1. Nb3Mo3Al2C4 [P3m1]: PET-MAD-S 1.6 (machine-learned potential) C44 144.2 GPa, isotropic Poisson ratio (VRH) 0.245, vL (polycrystal) 7.003 km s⁻¹, polycrystalline shear wave velocity 4.071 km s⁻¹, elastic Debye temperature θD 572.1 K
2. Ca2Ga2Al2Se3S5 [P1]: DFT (PBEsol) (remark: doubtful: this method may have relaxed the cell to another structure than the given one) CBM effective mass 0.55 m_0
3. HgAlSBr [P3m1, #156]: SOGGA atomic volume 26.2 A^3/atom
4. LaYO3 [P-3m1, #164], under uniaxial strain of +1% in the [0001] direction: DFT (r2SCAN) (remark: without LO-TO splitting) highest phonon wavenumber at q = 0 (without LO–TO splitting) 544 cm^-1